Compound & Symmetry & Method & Mass-specific isochoric heat capacity at 298 K [J g⁻¹ K⁻¹] \\
\hline
CuMnVO4 & Cmcm & r2SCAN+U & 0.587 \\
SrNi$_{2}$Fe(PO$_{4}$)$_{3}$ & Imma & r2SCAN+U & 0.580 \\
Ag$_{2}$CdSiSe$_{4}$ & I$\bar{4}$2m & r2SCAN+rVV10 & 0.279 \\
CaLaAsTe & R3m & r2SCAN+rVV10 & 0.253 \\